First-principles data

aqueous HCl + Ti(OH)3(OTi(OH)3) reaction that gives TiCl(OH)3 + Ti(OH)4, undissociated molecules at 1 mol/L in pure water, no explicit solvent
functional: LC-ωPBE-D3(BJ)/SMD//B3LYP-D4
remark: checked against only a few measurements
Gibbs free energy of reaction at 25 °C: -20.8 kJ mol⁻¹

gas-phase dissociation HfCl3(NEtMe)⁺ → HfCl2(NEtMe) + Cl⁺
functional: ωB97M-V//ωB97X-D3(BJ)
remark: not checked against measurements
0 K dissociation energy: 9.89 eV

non-crystalline Ga-Zn oxide of metal composition Ga:Zn = 1:1, Zn atom (bonded to 3 O; to 4 O without the defect; 2.75 Å from the defect) at an O vacancy (charge 0; the missing O was bonded to 2 Ga and 2 Zn; nearest metals Ga at 1.4 Å, Ga at 1.6 Å, Zn at 2.3 Å, Zn at 2.8 Å and Zn at 2.9 Å)
functional: LAK on r²SCAN geometries
remark: such values missed their lab check; a learned potential made the glass
⁶⁷Zn NQCC (C_Q): 48.4 MHz

interstitial H in amorphous In-Ga oxide (In:Ga = 1:2), charge -1, with H bonded to Ga at 1.55 Å, and 2.63 Å from the nearest O
functional: r2SCAN meta-GGA
remark: a learned potential made the glass; this method's wavenumbers just missed their lab check
highest harmonic vibrational frequency of H: 1940 cm-1
net charge on H by Bader partitioning: -0.40 e

amorphous oxide with a metal composition of In:Ga:Zn = 5:1:3, O atom (bonded to 3 In and 1 Zn; 3.26 Å from the defect) at an O vacancy holding two H (charge +2; as one H on metal and a hydroxyl; the missing O was bonded to 3 In and 1 Zn; nearest metals In at 2.1 Å, In at 2.1 Å, In at 2.6 Å, Zn at 2.7 Å and In at 3.6 Å)
functional: r2SCAN meta-GGA
remark: not checked against measurements; a learned potential made the glass; includes a lasting rearrangement of the glass; without the cell's charged background, about 0.2 eV higher per unit of positive charge; with the core hole its sign may differ
O 1s XPS binding energy shift (initial-state approximation) referenced to the mean of all O sites in the defect-free film: 0.30 eV
change in the atom's initial-state O 1s binding energy on introducing the defect: 0.05 eV

wz-AlN:Zn,Hf with 16.7% Zn and 16.7% Hf as percentages of all cation sites, (0001) film at +2% biaxial strain, one quasi-random Al32Zn8Hf8N48 cell
functional: DFT (PBEsol)
remark: the same calculation in HSE06 missed its lab check
theoretical band gap (counting any defect levels): 2.05 eV

monoclinic ZrO2 (#14), Hg replacing Zr, net spin 1 μB at charge -3 and 0 μB at charge -4
functional: r2SCAN meta-GGA
remark: one charge is never the lowest (negative U); it has rearranged away from the named sites; the host also self-traps holes; such energies were too low in their lab check
vertical emission energy for radiative capture of a hole by the defect in charge state -4: 1.71 eV

Sb in place of one Si atom 3.0 Å below the Co/Si-terminated CoSi(100) surface
functional: r²SCAN+rVV10 on rescaled rev-vdW-DF2 geometries
remark: the same calculation in rev-vdW-DF2 missed its lab check on pure metals; the slab may have a lower magnetic state
segregation energy relative to the equivalent site 4.4 Å below the surface (negative if this site is favored): -0.18 eV

amorphous Ta2O5 with 4.7 OH per nm², reaction O-H* + SiMe2(NMe2)2 → O-SiMe2(NMe2)* + HNMe2 (SiMe2(NMe2)2 = bis(dimethylamino)dimethylsilane), 1.27 nm² cell, gas at 10 Pa
functional: transition-state theory on HSE06-D3(BJ)//r²SCAN+rVV10
remark: not checked against measurements; one patch of a glass that a learned potential made; the slab has a lower form; with estimated vibrations
activation energy from the local Arrhenius slope for gaseous product desorption at 250 °C: 0.65 eV
common logarithm of k_des in s⁻¹ for the volatile product at 250 °C: 8.9

clean, unfunctionalized surface of amorphous Al2O3, MoF6 adsorbed, 1.11 nm² cell
functional: rev-vdW-DF2//r²SCAN+rVV10
remark: this method missed its lab check on desorption; one patch of a glass that a learned potential made; the adsorbed molecule has a nearly broken bond
molecular adsorption energy, E(surface + molecule) − E(surface) − E(molecule): -2.16 eV

clean (110) surface of molybdenum, reaction [C2H5S]* + Mo(CO)6 → [C2H5S]Mo(CO)5* + CO at a full inhibitor layer of ethanethiol (bound by EtSH → C2H5S* + ½ H2; 5.9 per nm²), 1.54 nm² cell
functional: r²SCAN+rVV10
remark: not checked against measurements; from a constrained structure, not a true saddle
ΔE‡ relative to the separated reactants: 3.91 eV
E_a from the adsorbed state: 4.37 eV

HfO2 in the centrosymmetric, antipolar orthorhombic Pbca structure, clamped to the polar phase's (111) plane at -3% biaxial strain, in its own lowest orientation
functional: HSE06 on r²SCAN+rVV10 geometries
remark: not checked against measurements
energy relative to the polar orthorhombic Pca2_1 film: -24.7 meV per formula unit

zinc blende AlN co-doped with 4.17% Zn and 4.17% Hf on the cation sites, stress-free, one quasi-random Al44Zn2Hf2N48 cell
functional: DFT-LDA
remark: the same calculation in HSE06 missed its lab check
theoretical band gap (counting any defect levels): 1.97 eV

F interstitial in amorphous In-Ga-Zn-O (In:Ga:Zn = 1:3:6), at a site where it rests at charge -1 as a fluoride ion, with F bonded to Zn at 2.07 Å, Ga at 2.17 Å, In at 2.26 Å, Zn at 2.27 Å, Fermi level at the conduction band minimum, against ½F2
functional: r2SCAN meta-GGA
remark: a learned potential made the glass; not checked against measurements; one site in one model
formation energy of the defect in the -1 charge state: -3.25 eV

non-crystalline Ga-Zn oxide of metal composition Ga:Zn = 1:5, O atom (neighbours Ga at 1.87 Å (which has 4 O), Zn at 1.93 Å (3 O), Zn at 2.00 Å (3 O), Zn at 2.11 Å (4 O); 2.87 Å from the defect) at an O vacancy (charge +1; the missing O was bonded to 4 Zn; nearest metals Zn at 1.8 Å, Zn at 2.1 Å, Zn at 2.3 Å, Zn at 2.5 Å and Zn at 3.4 Å)
functional: r2SCAN meta-GGA
remark: a learned potential made the glass; this form is never the stable one in HSE06
integrated s spin density within the atom's PAW sphere: 0.008 electrons
p contribution to the atom's net spin in its projector augmented-wave (PAW) sphere: 0.052 electrons

wurtzite GaN (P63mc), Y on Ga's site, neutral, 1e20 defects/cm³, 300 K, relaxation-time approximation
functional: PBEsol (partly with r²SCAN force constants) + T-matrix and Boltzmann transport
remark: the same calculation in r2SCAN missed its lab check; from a small supercell, whose images affect the defect strongly
frequency below which phonons contribute 50% of κ_L: 2.5 THz
phonon mean free path at 50% cumulative thermal conductivity: 230 nm

wz-AlN:Mg,Si with 8.33% Mg and 8.33% Si as percentages of all cation sites, stress-free, one quasi-random Al40Mg4Si4N48 cell, lowest unconstrained path found for polarization reversal in 48 formula units
functional: r²SCAN+rVV10
remark: not checked against measurements
energy barrier to polarisation reversal, ΔE_b: 86.3 meV per formula unit

2H-WS2, Sr replacing W
functional: DD-RSH-CAM
remark: a further charge may be stable; a lower state may be missing
lowest stable charge state: -2 e

the reaction SiBr3CH3* → SiBr2CH3* + Br* on Si-terminated NbSi2(10-12)
functional: harmonic transition-state theory on RPBE//rev-vdW-DF2
remark: the surface itself rearranges
log10(k_rev/s⁻¹) at 300 °C, per site at unit coverages: 0.7
log10 of the reactive sticking coefficient at 300 °C: -12.8

non-crystalline In-Zn oxide of metal composition In:Zn = 2:1, Zn atom (bonded to 4 O; 2.60 Å from the defect) at interstitial H (charge -1; as a hydroxyl; nearest metals In at 2.5 Å, Zn at 2.6 Å, In at 2.7 Å, In at 2.9 Å and In at 2.9 Å)
functional: HSE06 on r²SCAN geometries
remark: such values missed their lab check; a learned potential made the glass; it may ionize in a larger cell; metals trap two of the electrons, and in HSE06 such forms are almost never as stable as charge +1; includes a lasting rearrangement of the glass
⁶⁷Zn NQCC (C_Q): 24.8 MHz

gas-phase ion-pair formation e⁻ + BCl3(OMe2) → BCl3⁻ + Me2O⁺ + e⁻
functional: B2GP-PLYP-D3(BJ)//ωB97X-D3(BJ)
remark: not checked against measurements
thermodynamic threshold energy at 0 K: 9.88 eV

gas-phase dissociative electron attachment e⁻ + Ag(MeCp) → Ag⁻ + MeCp
functional: r²SCAN-D4//ωB97X-D3(BJ)
remark: not checked against measurements
thermodynamic threshold energy at 0 K: 0.15 eV

the reaction CH3N(C)CH2CNCH3* → CH3N(C)CH2CNCH2* + H* on Ni(111)
functional: optB88-vdW//rev-vdW-DF2
remark: not checked against measurements
reaction energy at infinite separation of the adsorbed species: 0.51 eV

Cp adsorbed on N-terminated ε-TaN(10-11)
functional: rev-vdW-DF2
remark: this method missed its lab check
formation energy relative to CH4(g) and H2(g): 3.66 eV

splitting of a free PbH4 molecule into neutral PbH3 and H fragments
functional: B2GP-PLYP-D3(BJ)//ωB97X-D3(BJ)
remark: not checked against measurements
bond dissociation energy (BDE) at 0 K: 2.75 eV

Pt (Fm-3m), N migration by the interstitial mechanism, at the highest saddle for diffusion in three dimensions, N next to 4 Pt
functional: r2SCAN meta-GGA
remark: run without spin, though r2SCAN would give the crystal moments
shortest N-Pt interatomic distance: 1.88 angstrom
distance from N to the nearest ideal Pt lattice site: 1.53 angstrom
jump length λ of the nitrogen atom: 1.26 angstrom

gas-phase reaction RuCp2 + Si(OH)3(Si(OH)3) → Ru(Si(OH)3)Cp + Si(OH)3(cyclo[CHCHCHCHCH]), second reactant: a molecular model of an oxygen vacancy, which is an Si-Si bond; surface modeled: silica
functional: transition-state theory with Eckart tunneling on r²SCAN-D4//ωB97X-D3(BJ)
remark: not checked against measurements; in ωB97M-V at 300 °C it's limited by the products' separation, so only an upper bound; the new group bends back onto the metal, which a surface may not allow
decadic logarithm of the reaction rate constant in cm³ per molecule per second at 100 °C in the high-pressure limit: -45.8
decadic logarithm of the reaction rate constant in cm³ per molecule per second at 200 °C in the high-pressure limit: -37.7
decadic logarithm of the reaction rate constant in cm³ per molecule per second at 300 °C in the high-pressure limit: -32.4
decadic logarithm of the reaction rate constant in cm³ per molecule per second at 400 °C in the high-pressure limit: -28.7

rutile SnO2 (#136), Ti replacing Sn, neutral, 1e20 defects/cm³
functional: r²SCAN + T-matrix and Boltzmann transport
remark: this method missed its lab check
mean phonon-defect scattering rate τ⁻¹ at 1.5 THz from the force-constant perturbation V_K alone: 0.081 ns⁻¹
mean phonon-defect scattering rate τ⁻¹ at 2 THz from the force-constant perturbation V_K alone: 0.36 ns⁻¹
mean phonon-defect scattering rate τ⁻¹ at 3 THz from the force-constant perturbation V_K alone: 33 ns⁻¹
mean phonon-defect scattering rate τ⁻¹ at 4 THz from the force-constant perturbation V_K alone: 31 ns⁻¹
mean phonon-defect scattering rate τ⁻¹ at 6 THz from the force-constant perturbation V_K alone: 15 ns⁻¹
mean phonon-defect scattering rate τ⁻¹ at 8 THz from the force-constant perturbation V_K alone: 59 ns⁻¹

the gas-phase dissociative ionization e⁻ + RhClBr → RhBr⁺ + Cl + 2 e⁻
functional: CCSD(T)//ωB97X-D3(BJ)
remark: not checked against measurements
thermodynamic threshold energy at 0 K: 11.80 eV

amorphous oxide with a metal composition of In:Ga:Zn = 4:1:1, In atom (bonded to 6 O; 3.77 Å from the defect) (the lower in coupling of 2 such) at an O vacancy (charge +2; the missing O was bonded to 2 In, 1 Ga and 1 Zn; nearest metals Ga at 2.3 Å, In at 2.3 Å, In at 2.5 Å, Zn at 2.7 Å and In at 3.6 Å)
functional: HSE06 on r²SCAN geometries
remark: such values missed their lab check, which had only other elements; a learned potential made the glass; includes a lasting rearrangement of the glass
quadrupole coupling constant C_Q of ¹¹⁵In: -123 MHz

BN (#216), interstitial Na, in the lowest form on its migration path
functional: DFT (PBEsol)
remark: not checked against measurements
elastic dipole P at charge +1, Fermi level at the valence band maximum, with P_ij = P δ_ij (positive for expansion of the host): 32.1 eV

oxygen vacancy near the a-Al2O3/a-SiO2 interface, 2.6 Å into the amorphous Al2O3 from interface 1, total charge +1, reaction: H in the O vacancy → the vacancy + H on a nearby anion
functional: HSE06 hybrid DFT
remark: one path at one site in one model; the products have a lower arrangement; not checked against measurements
reverse barrier: 0.60 eV
energy of reaction (final minus initial state): 2.94 eV